First-principles data

Formula	System	Functional	Remark	Thermodynamic energy threshold E_thr at 0 K [eV]
process e⁻ + IrF3(OH) → IrF3 + OH⁻ (dissociative attachment, gas phase)	-	PBE0-D3(BJ)//ωB97X-D3(BJ)	not checked against measurements	1.69
gas-phase ion-pair formation e⁻ + ZrCp2Me → ZrCp2⁺ + CH3⁻ + e⁻	-	r²SCAN-D4//ωB97X-D3(BJ)	not checked against measurements	8.13
gas-phase dissociative electron attachment e⁻ + SnMe3(tBu) → SnMe3 + tBu⁻	-	r²SCAN-D4//ωB97X-D3(BJ)	not checked against measurements	2.45
OsF5 + F⁺ + 2e⁻ channel in the electron ionization of gas-phase OsF6	-	B2GP-PLYP-D3(BJ)//ωB97X-D3(BJ)	not checked against measurements	20.80
reaction Ir(CO)(PF3)(g) + e⁻ → Ir(PF3)⁻(g) + CO⁺(g) + e⁻	-	r²SCAN-D4//ωB97X-D3(BJ)	not checked against measurements; includes a large, rough spin-orbit shift; a ground state's spin is unsure	14.85
gas-phase ion-pair formation e⁻ + Htriaz → CH3CHNNNHCH(CH3)2⁺ + CH3⁻ + e⁻	parent molecule: 1,3-diisopropyltriazene	PBE0-D3(BJ)//ωB97X-D3(BJ)	not checked against measurements	9.17
gas-phase ion-pair formation e⁻ + GaCl(OMe) → Ga(OMe)⁺ + Cl⁻ + e⁻	-	PBE0-D3(BJ)//ωB97X-D3(BJ)	not checked against measurements	7.55
gas-phase dissociative electron attachment e⁻ + S(OH)(OEt) → S(OEt) + OH⁻	-	PBE0-D3(BJ)//ωB97X-D3(BJ)	not checked against measurements	1.46
the gas-phase dissociative electron attachment e⁻ + AsH(CF3) → As(CF3) + H⁻	-	CCSD(T)//ωB97X-D3(BJ)	not checked against measurements	2.19
dissociative electron ionisation of an isolated SnCl4(OH2) molecule into SnCl3(OH2)⁺, atomic chlorine and 2 outgoing electrons	-	r²SCAN-D4//ωB97X-D3(BJ)	not checked against measurements	10.86
gas-phase dissociative ionization e⁻ + MoOCl(NEtMe) → MoO(NEtMe)⁺ + Cl + 2 e⁻	-	r²SCAN-D4//ωB97X-D3(BJ)	not checked against measurements; a ground state's spin is unsure	11.66
the gas-phase dissociative ionization e⁻ + Ir(allyl) → Ir + allyl⁺ + 2 e⁻	-	CCSD(T)//ωB97X-D3(BJ)	not checked against measurements; some of this molecule's thresholds have a large triples correction; includes a large, rough spin-orbit shift	11.36